{"compound": "orthorhombic Pca2₁ Hf0.5Zr0.5O2", "system": "(001) film, +2% biaxial strain, one Hf16Zr16O64 SQS", "method": "r2SCAN+rVV10", "effective coordination number of Hf": 6.6, "mean bond length of Hf [Å]": 2.145, "effective coordination number of Zr": 6.6, "mean bond length of Zr [Å]": 2.157, "effective coordination number of O": 3.4, "mean bond length of O [Å]": 2.151}